The initial uptake of tricarbonyl(trimethylenemethane)ruthenium after the inhibitor acetylacetone (enol) (100 Pa; a layer with a one-molecule gap in each cell wherever it stays) on bare W(110) versus amorphous SiO2 with 4.1 OH per nm² (precursor at 10 Pa) was studied in transition-state theory on rev-vdW-DF2//r2SCAN+rVV10 (no better than guessing on published processes) (remark: this method missed its lab check on sticking probabilities; first steps on ideal surfaces, not a film's selectivity; one patch of a glass that a learned potential made; the limits are for a further step that takes 1 s or no time; the reference surface relaxed to a lower form; the slab has a lower form; this approach missed its lab check on selectivity; uptake on W(110) may be too high), where its lower estimate of log10 of the relative uptake rate, W(110) vs. SiO$_{2}$, at T = 250 °C equals 7.9, its lower estimate of log10 of the relative uptake rate, W(110) vs. SiO$_{2}$, at T = 350 °C equals 7.5, its maximum log10 ratio of uptake rates, W(110) over SiO$_{2}$, at 250 °C (upper bound) equals 10.3 and its maximum log10 ratio of uptake rates, W(110) over SiO$_{2}$, at 350 °C (upper bound) equals 11.6.